Computed values

PET-OMAD-S (machine-learned potential) run on LaY3Si4 (space group Amm2), Amm2 order with 50% unlike pairs finished: energy measured from that of the Amm2 ordering with an unlike-pair fraction of 39% = -19.20 meV per atom